First-principles data

r2SCAN predicts that LiC5 (space group Cmmm) has an atomic volume of 8.4 Å³/atom.
r2SCAN gives KCdAs (space group Pbca) a net magnetic moment μ of 0.00 Bohr magnetons per atom.
r2SCAN gives RuGa2Al (space group P4_2/mnm) an atomic volume of 17.4 Å³/atom.
r2SCAN+U gives RhVO4 (rhodium vanadate) (space group C2/m) a calculated density of 4.95 g cm⁻³ and an energy above the convex hull of competing phases of 23 meV atom⁻¹.
r2SCAN+rVV10 predicts that chalcopyrite InGaP2 (space group I-42d) has a net magnetic moment μ of 0.00 Bohr magnetons per atom.
r2SCAN+U gives FeTaO4 (space group P21/c) a calculated minimum vertical gap between the valence and conduction bands of 2.70 eV.
r2SCAN+rVV10 predicts that the (0001) surface of In2SnTe2Se2 (space group P-3m1) has a surface energy γ of 0.12 J m-2.
PBEsol gives CoGe (cobalt monogermanide) (space group P-62m) a net magnetic moment μ of 0.00 Bohr magnetons per atom.